Simulation summary

formula, space group, case, functional, remark, result
PbZn4SeTe4, I4/mmm, -, DFT (LDA), doubtful: it includes the strain energy of another functional's geometry, E_form -0.17 eV/atom
TiMo3CN3, Pm-3m, -, DFT (LDA), -, E_form -0.78 eV/atom
Ti3Rh2Ag, P4/mmm, -, MACE-MPA-0 (machine-learned potential), -, cell volume per atom 15.8 Å³ per atom
Sr2CuInO3S, P4/nmm, "biaxial ε_∥ = +1.6%, (001) plane", DFT-PBEsol, -, lowest q = 0 optical phonon frequency ν_opt (minus sign if imaginary) -78.55 cm-1
Cd2Hg2ZnSe5, Cm, on the lattice of Cd2Hg2ZnS5, vdW-DF2, -, calculated energy gap 0.00 eV
AlCo3Ge2, P6/mmm, -, HSE03, -, electronic density of states near the Fermi level (within about 0.2 eV) 0.231 states/eV per atom; near-E_F spin polarization -19.21 %; largest on-site spin moment 0.490 Bohr magnetons
Sc3As2S, Immm, at a pressure of 15 GPa, DFT-r2SCAN, -, cell volume per atom 17.3 Å³ per atom
YZrN2, P4/mmm, -, DFT-HSE06, doubtful: it includes the strain energy of another functional's geometry, E_form -1.80 eV/atom
FeRuPt2, P4/mmm, -, BEEF-vdW, -, net spin moment 1.02 μ_B/atom
Co3Ni5, P2/m, -, EAM (force field), -, incompressibility 179 GPa
Pb3S2I2, C2/m, -, RPA@r²SCAN, -, E_form -0.76 eV/atom
Zn4InGaO7, P6_3/mmc, "biaxial ε_∥ = -1.2%, (0001) plane", DFT-r2SCAN, -, E_strained − E_unstrained 3.053 meV atom⁻¹; mean in-plane normal stress in the tension-positive convention -3.529 GPa